Calculated properties

crystal	space group	system	method	remark	result
MnInAl	P42/mmc, No. 131	-	DFT-PBEsol	not the ground state	density of states within about 0.2 eV of the Fermi level 0.508 states/eV per atom; spin polarisation near the Fermi level -7.18 %; shear modulus (Hill average) 58.62 GPa; Young's modulus (Hill average) 144.9 GPa; elastic constant C11 191.5 GPa; elastic constant C12 12.36 GPa
Sc2HfN3	P-3m1, No. 164	-	WC	-	density of states within about 0.2 eV of the Fermi level 0.178 states/eV per atom
Sc4S	R-3m, No. 166	pressurized to 1 GPa	hybrid DFT (HSE06)	-	density of states within about 0.2 eV of the Fermi level 0.947 states/eV per atom
ZrVC	C2/m, No. 12	-	DFT-PBEsol	-	density of states within about 0.2 eV of the Fermi level 0.727 states/eV per atom; shear modulus (Hill average) 67.31 GPa; Young's modulus (Hill average) 177.7 GPa; Drude plasma energy (mean over directions) 3.269 eV; resistivity times mean free path, ρλ (mean over directions) 12.88 10⁻¹⁶ Ω m²; Poisson's ratio (Hill average) 0.320
RhIr7	Fm-3m, No. 225	-	PBEsol+SOC	-	density of states within about 0.2 eV of the Fermi level 0.976 states/eV per atom
TiTa2	I4/mmm, No. 139	lattice parameters set to TiV2 values	hybrid DFT (HSE06)	-	density of states within about 0.2 eV of the Fermi level 1.270 states/eV per atom; mean Fermi velocity 4.761 10⁵ m/s
NiPtCu8	P4/m, No. 83	(001) plane strained biaxially by +1.6%	vdW-DF-cx	doubtful	density of states within about 0.2 eV of the Fermi level 0.435 states/eV per atom
Mo2GeSi3	Amm2, No. 38	-	rev-vdW-DF2	-	density of states within about 0.2 eV of the Fermi level 0.103 states/eV per atom
Al2In	Pmmn	-	hybrid DFT (HSE06)	-	density of states within about 0.2 eV of the Fermi level 0.375 states/eV per atom
CsCl-type RhAl	-	uniaxial [110] strain of -1%	r²SCAN+D3(BJ)	-	density of states within about 0.2 eV of the Fermi level 0.253 states/eV per atom; mean Fermi velocity 6.000 10⁵ m/s; energy relative to the unstrained cell 1.282 meV/atom; uniaxial stress, positive in tension -3.170 GPa
HfSe	P-6m2, No. 187	-	MS-PBEl	-	density of states within about 0.2 eV of the Fermi level 0.070 states/eV per atom
Ca3ZnAl3Cd2	P-62m	-	DFT (LDA)	-	density of states within about 0.2 eV of the Fermi level 0.412 states/eV per atom
CaYGaSi	Amm2, No. 38	-	DFT (r2SCAN)	-	density of states within about 0.2 eV of the Fermi level 0.559 states/eV per atom; Drude plasma energy (mean over directions) 2.493 eV; resistivity times mean free path, ρλ (mean over directions) 25.57 10⁻¹⁶ Ω m²
VGeSb	I4mm	-	HSEsol	-	density of states within about 0.2 eV of the Fermi level 0.182 states/eV per atom; mean Fermi velocity 3.413 10⁵ m/s
BaMgCu2P2	P-3m1, No. 164	+1% equibiaxial strain in (11-20), other strain components zero	BEEF-vdW	-	density of states within about 0.2 eV of the Fermi level 0.080 states/eV per atom; energy relative to the unstrained cell 1.784 meV/atom; mean in-plane stress, positive in tension 1.498 GPa
LaYCuZn	F-43m, No. 216	lattice parameters set to LaYAgZn values	hybrid DFT (HSE06)	-	density of states within about 0.2 eV of the Fermi level 0.697 states/eV per atom; mean Fermi velocity 4.417 10⁵ m/s